First-principles data

Compound & Symmetry & Case & Functional & Result \\
\hline
La3Ag3Bi4 & I-43d & (110) surface & r2SCAN & ionization potential 4.4 eV \\
MgTeO$_4$ & P2/c & - & r2SCAN & energy of a vacancy of O in a face 1.40 eV \\
palladium germanide PdGe & P4/nmm & - & r2SCAN & shear modulus 46 GPa; Young's modulus 125 GPa \\
CaLa$_2$GeO$_6$ & P2$_1$/c & - & r2SCAN & formation energy -3.1 eV per atom \\